* silicon, substitutional Mo, charge -1, 1 unpaired electron, no free-carrier scattering: r2SCAN + T-matrix and Boltzmann transport (remark: this method missed its lab check on dopants that give free carriers; leaves out scattering by the defect's spin or reorientation; sensitive to a small gap between the defect's levels) lattice heat conductivity for 1 × 10¹⁷ defects per cubic centimetre at 300 K 164 W/(m K), phonon thermal conductivity at 300 K and a defect density of 1 × 10¹⁸ cm⁻³ 158 W/(m K), phonon contribution to the thermal conductivity at 300 K with 1 × 10¹⁹ defects per cm³ 132 W/(m K), κL at 300 K with 1 × 10²⁰ defects/cm³ 72.7 W/(m K)
* bixbyite indium oxide (space group Ia3̄), B on the O site, charge +5, B relaxed off the site, like an interstitial beside a vacancy, no free-carrier scattering, 1e20 defects/cm³: PBEsol (partly with r2SCAN force constants) + T-matrix and Boltzmann transport (remark: the same calculation in r2SCAN missed its lab check on dopants that give free carriers; the defect's scattering is probably a little low) phonon thermal conductivity kph at 300 K for a Casimir length of 20 nm 2.69 W/(m K), phonon thermal conductivity kph at 300 K for a Casimir length of 100 nm 3.89 W/(m K), phonon thermal conductivity kph at 300 K for a Casimir length of 1000 nm 6.15 W/(m K)
* zinc-blende GaAs (space group F-43m), Ta on Ga's site, charge +2, no free-carrier scattering, 1e20 defects/cm³: r2SCAN + T-matrix and Boltzmann transport (remark: this method missed its lab check on dopants that give free carriers) lattice thermal conductivity κL at 300 K in the mass-only approximation for defect scattering 27.0 W/(m K)
* rhombohedral indium gallium zinc oxide (space group R3m), W on the In site, ordered model, charge +2, 1 unpaired electron, no free-carrier scattering, 1e20 defects/cm³, averaged over directions: r2SCAN + T-matrix and Boltzmann transport (remark: this method missed its lab check on dopants that give free carriers; the defect's scattering is probably a little low; leaves out scattering by the defect's spin or reorientation; the change in the bonds probably reaches beyond the atoms calculated; the real, disordered material conducts heat much less well) lattice thermal conductivity at 300 K with defect scattering from force-constant changes only 18.3 W/(m K)
* 4H-silicon carbide, interstitial Ti atom, 4H polytype, charge +2, 2 unpaired electrons, no free-carrier scattering, 1e20 defects/cm³, averaged over directions: r2SCAN + T-matrix and Boltzmann transport (remark: this method missed its lab check on dopants that give free carriers; the defect's scattering is probably a little low; leaves out scattering by the defect's spin or reorientation) phonon thermal conductivity kph at 300 K for a Casimir length of 20 nm 22.7 W/(m K), phonon thermal conductivity kph at 300 K for a Casimir length of 100 nm 48.0 W/(m K), phonon thermal conductivity kph at 300 K for a Casimir length of 1000 nm 98.3 W/(m K)
* zinc-blende GeSi, interstitial Pt atom, ordered model, neutral, 1e20 defects/cm³: r2SCAN + T-matrix and Boltzmann transport (remark: this method missed its lab check; may not be converged in the phonon mesh; the real, disordered material conducts heat much less well; rough, as an atom is too loosely held to be harmonic) κL (300 K, massless defect, IFC perturbation only) 60.6 W/(m K)
* zinc oxide, Mn on the Zn site, charge +1, 4 unpaired electrons, no free-carrier scattering, 1e20 defects/cm³, averaged over directions: PBEsol (partly with r2SCAN force constants) + T-matrix and Boltzmann transport (remark: the same calculation in r2SCAN missed its lab check on dopants that give free carriers; the defect's scattering is probably a little low; leaves out scattering by the defect's spin or reorientation; from a small supercell, whose images affect the defect strongly; sensitive to a small gap between the defect's levels) phonon thermal conductivity kph at 300 K for a Casimir length of 20 nm 9.15 W/(m K), phonon thermal conductivity kph at 300 K for a Casimir length of 100 nm 16.6 W/(m K), phonon thermal conductivity kph at 300 K for a Casimir length of 1000 nm 25.8 W/(m K)